DFT results

* ordered Hf₀.₅Zr₀.₅O₂ (space group Pc), nearest-neighbor Sc_Hf–W_Hf pair, an ordered alloy, in its lowest form at each charge: r²SCAN (remark: the supercell may bias an open shell's anisotropy; not checked against measurements) minimum principal component of the elastic dipole tensor for q = 0 (positive = expansive) -6.7 eV, middle principal value of the elastic dipole tensor Pij at q = 0 (positive = expands the crystal) -4.7 eV, largest eigenvalue of the defect force-dipole tensor at charge 0 (positive when the defect expands the lattice) -3.1 eV
* amorphous In-Ga oxide (In:Ga = 3:1), Ga atom (with a share of the trapped electrons; neighbours O at 1.85, 1.88 and 1.95 Å; nearest metal In at 2.96 Å; 3.04 Å from the defect) at interstitial H (charge -1; as a hydroxyl; nearest metals Ga at 2.3 Å, In at 2.6 Å, In at 2.8 Å, Ga at 3.0 Å and In at 3.3 Å): r²SCAN (remark: such values missed their lab check; a learned potential made the glass; the structure isn't a minimum in HSE06; it may ionize in a larger cell; metals trap two of the electrons, and in HSE06 such forms are almost never as stable as charge +1; includes a lasting rearrangement of the glass) ⁷¹Ga quadrupolar coupling constant C_Q 15.1 MHz, asymmetry ηQ of the quadrupole coupling tensor 0.65
* amorphous phase of In-Ga-Zn-O with 1:3:6 cation stoichiometry, O atom (bonded to 2 Ga and 2 Zn; 3.50 Å from the defect) at an O vacancy with one H 2.9 Å away (charge -1; as H on metal; the missing O was bonded to 1 Ga and 3 Zn; the metals nearest to the vacant site are Zn at 1.7 Å, Ga at 1.7 Å, Zn at 1.7 Å, Zn at 2.6 Å and Zn at 2.9 Å): HSE06 on r²SCAN geometries (remark: such values missed their lab check; a learned potential made the glass; metals trap two of the electrons, and in HSE06 such forms are almost never as stable as charge +1) ¹⁷O quadrupole coupling C_Q (eQV_zz/h) 1.94 MHz
* beta-Si₃N₄, nearest-neighbor P_Si–P_Si pair, net spin 1 μB at charge +1 and 0 μB at charge 0, in a metastable form at charge +1: HSE (remark: it has rearranged away from the named sites; one charge is never the lowest (negative U); such energies were too low in their lab check) photon energy of vertical emission on electron capture at charge +1, if radiative 2.53 eV, vertical defect-to-conduction-band transition energy, initial charge 0 5.31 eV, vertical optical emission energy, defect to valence band, charge 0 before capture 0.46 eV, E_opt (vertical), hole photoionization to the valence band from charge +1 3.24 eV
* hydroxylated α-Al2O3(1-102), with 4.1 terminal OH and 4.1 bridging OH per nm², after replacing 5.8 OH per nm² by Cl, 1.22 nm² cell: r²SCAN+rVV10 (remark: a rebuilt layer, which a real surface needn't reach; from a provisional projection; the starting surface has a lower form) back-bond strength as mean ICOHP before modification, Al–O bonds that stay intact at surface Al bonding to 1 added Cl -4.42 eV, average Al-O back-bond ICOHP after surface modification (unbroken bonds, surface Al with 1 added Cl) -4.51 eV
* rutile SnO₂ (space group P4₂/mnm), Cr_Sn, charge +2, spin 1, about C2v symmetry, nucleus: Cr with 6 O at 1.67 to 2.26 Å, part of the defect and with the most spin: DD-PBE0 on HSE06 geometries (remark: transition-metal guests' couplings missed their lab check; the orbital term is left out, and may be large) isotropic ⁵³Cr hyperfine coupling constant 13.9 MHz, b(⁵³Cr) (hyperfine convention A∥ = a_iso + 2b) 13.5 MHz
* amorphous Ga-Zn-O with Ga:Zn = 1:5, Zn atom (bonded to 5 O; 4.00 Å from the defect) at an O vacancy (charge +2; the missing O was bonded to 1 Ga and 2 Zn; nearest metals Ga at 2.4 Å, Zn at 2.7 Å, Zn at 2.7 Å, Zn at 2.7 Å and Zn at 2.8 Å): HSE06 on r²SCAN geometries (remark: such values missed their lab check; a learned potential made the glass) C_Q(⁶⁷Zn) -21.4 MHz
* bismuth grain-boundary diffusion along the CSL Σ5 (310)[001] symmetric tilt boundary in face-centred cubic rhodium: GGA-PBEsol (remark: the same calculation in r2SCAN missed its lab check) relative energy of substitutional Bi, referenced to the most stable Bi state there 0.00 eV, relative stability of the Bi_Rh–V_Rh pair (energy above the most stable Bi state there) 0.56 eV, energy penalty for Bi as an interstitial or interstitialcy relative to its most stable state there 1.02 eV
* amorphous phase of In-Ga-Zn-O with 1:4:1 cation stoichiometry, Ga atom (bonded to 4 O; 2.92 Å from the defect) at an O vacancy (charge +2; the missing O was bonded to 1 In, 1 Ga and 1 Zn; nearest metals Ga at 2.4 Å, Zn at 2.6 Å, In at 2.6 Å, Ga at 2.8 Å and Ga at 2.9 Å): r²SCAN (remark: such values missed their lab check; a learned potential made the glass) ⁷¹Ga quadrupolar coupling constant C_Q -24.8 MHz, asymmetry ηQ of the quadrupole coupling tensor 0.81
* strontium and hafnium co-doped zinc blende GaN, 4.17 at.% Sr and 4.17 at.% Hf on the cation sublattice, stress-free, one quasi-random Ga44Sr2Hf2N48 cell: r²SCAN+rVV10 average effective coordination number of N 3.9, mean interatomic distance from N to its bonded neighbors 1.957 angstrom
* ZrCl₄ adsorbed on fluorinated wurtzite ZnO(0001), with 5.6 bridging F per nm², coverage 0.92 per nm², intact: rev-vdW-DF2//r²SCAN+rVV10 (remark: not checked against measurements; the slab has an unscreened polarization field; at best metastable, as a reacted form is lower in r2SCAN+rVV10; a bond of the surface opens) adsorption energy, negative when adsorption is favourable -2.53 eV
* perovskite BaTiO3 with 1 Zn for Ti and 2 La for Ba in 8 formula units, lowest arrangement found, stress-free, space group Cm: GGA-PBEsol (remark: not checked against measurements) minimum Γ-point optical phonon wavenumber (40-atom cell, without LO/TO splitting) 59 cm⁻¹, maximum optical phonon frequency at Γ (40-atom cell, LO–TO splitting neglected) 783 cm⁻¹
* amorphous In-Zn-O with In:Zn = 2:1, O atom (bonded to 2 In and 2 Zn at 1.98 to 2.21 Å), defect-free, quenched sample 5: HSE06 on r²SCAN geometries (remark: such values missed their lab check; a learned potential made the glass) ¹⁷O quadrupole coupling C_Q (eQV_zz/h) 2.06 MHz
* GaN, nearest-neighbor Zn_Ga–Beᵢ pair, charge +1, atom: N with 1 Be at 1.66 Å, 3 Ga at 1.99 to 2.04 Å and 1 Zn at 2.16 Å, 1.7 Å from the defect: PBEsol ΔSCF on r²SCAN geometries (remark: such values missed their lab check) N 1s XPS chemical shift relative to the defect-free host 0.65 eV
* monoclinic P21/c ZrO₂ co-doped with Ba (6.25%) and W (6.25%) on the cation sublattice, stress-free, one quasi-random Zr28Ba2W2O64 cell: GGA-PBEsol (remark: not checked against measurements) total energy relative to the ferroelectric orthorhombic phase (Pca21) -28.1 meV per formula unit
* clean (111) face of In₂O₃ in the bixbyite structure, etch step *OH + *OH → *O + H2O(g) (H2O forming from OH and a neighbouring OH; once the site has reacted with 2 HF), 1.78 nm² cell: r²SCAN+rVV10 (remark: not checked against measurements; the initial surface may have a lower form) activation barrier 1.52 eV